Calculated properties

Mg4Ag4Zn7Ga (Immm, orthorhombic), pair in the middle configuration / r²SCAN / minimum Ga–Ga separation 3.964 Å
ZrSn2Se6 (P-3m1), neutral Se interstitial, 36-atom cell / HSE06+D3(BJ) / theoretical widest band gap in the vicinity of the Fermi level 0.499 eV / theoretical highest occupied to lowest unoccupied eigenvalue gap 0.499 eV
Ca6Mg2O (Fm-3m) / HISS / theoretical VBM–CBM gap 0.00 eV
Co3PdNi2 (P3m1, trigonal), (11-20) surface, film thickness 7.6 Å / r²SCAN+rVV10 / DOS near EF (about ±0.2 eV) 0.850 states/eV per atom / degree of spin polarisation around EF -63.02 % / maximum site-projected spin moment 2.151 Bohr magnetons
ordered Hf0.75Zr0.25O2 (C2/m, monoclinic), neutral vacancy on the Hf sublattice (V(Hf)) (site 2 of 2), 36-site supercell / GGA-PBEsol / total magnetic moment per cell 3.913 Bohr magnetons / maximum site-projected spin moment 0.469 Bohr magnetons
NiAuSnSb, (11-20) film, about 10 Å thick (on the ordered crystal's own axes) / LDA / work function φ 4.80 eV
SrPtAl3 (Fmm2, orthorhombic) / r²SCAN / bulk modulus K 81 GPa
Hf6Al2N (Fm-3m, cubic) / GGA-PBEsol / DOS near EF (about ±0.2 eV) 0.921 states/eV per atom / G_VRH 52.09 GPa / VRH-averaged elastic modulus E 138.8 GPa / single-crystal elastic constant C11 177.1 GPa / single-crystal elastic constant C12 119.0 GPa / single-crystal elastic constant C44 76.97 GPa